We ran r²SCAN on an In atom (with a share of the trapped electrons; neighbours O at 2.10, 2.14, 2.16 and 2.55 Å; nearest metal Ga at 2.70 Å; 3.01 Å from the defect) at interstitial H (charge -1; as a hydroxyl; nearest metals Zn at 2.4 Å, Zn at 2.4 Å, Ga at 2.7 Å, In at 3.0 Å and Zn at 3.4 Å) in amorphous InGaZnO4 of low density (5.24 g/cm³) (remark: a learned potential made the glass; metals trap two of the electrons, and in HSE06 such forms are almost never as stable as charge +1; includes a lasting rearrangement of the glass) and found that its change in s-orbital occupation in the atomic sphere relative to the same atom in the defect-free structure is 0.14.

When substitutional silver on the hafnium site in ferroelectric orthorhombic hafnium oxide is calculated with r2SCAN with HSE06 band edges, the lowest charge state that is stable is -3 e.

We ran transition-state theory on optB88-vdW//r2SCAN+rVV10 on the reaction AlH3(NMe3) → AlH2(NMe3)* + H* (AlH3(NMe3) = trihydrido(trimethylamine)aluminium) at a full inhibitor layer of aniline (bound by aniline → C6H6N* + ½ H2; 1.9 per nm²) on clean ruthenium (0001) surface (10 Pa gas pressure, 1.57 nm² cell) (remark: not checked against measurements; with estimated vibrations) and found that its Ea(from adsorbed state, 250 °C) in the Arrhenius rate law is 0.24 eV, its log10 of the rate constant from the adsorbed state in s⁻¹ at 250 °C is 10.8 and its log10 of the reaction probability per impingement at T = 250 °C is 0.0.

We ran RPBE-D3//r2SCAN+rVV10 on Hf(OiPr)4 adsorbed on α-cristobalite SiO2(101) with 4.9 single silanols per nm² (coverage 0.61 per nm², reacted: HfC12H29O4 (with H from the surface, on O)) (remark: the same calculation in r2SCAN+rVV10 missed its lab check; counts from the monomer, though the vapour can be largely dimers; other products may be lower) and found that its reaction energy for chemisorption from the gas, with reaction at the surface (negative = exothermic) is -1.82 eV.